DFT results

| Compound | Symmetry | Case | Functional | Calculated smallest direct gap [eV] |
|---|---|---|---|---|
| MgZn4S4Te | R3m | (11-20) face, film thickness 3.9 Å | HSE06 | 3.851 |